Simulation summary

Formula & Symmetry & Method & Remark & Result \\
\hline
Cd$_3$Hg$_2$S$_5$ & I-4m2 & r2SCAN+rVV10 & - & formation energy -0.5 eV atom⁻¹ \\
(1 0 0)-oriented ZrSc$_5$C$_4$ surface & C2/m & r²SCAN & on (100), next to Sc & r2SCAN final-state (FS) energy of H$_2$ split into neighbouring adsorbates -2.38 eV \\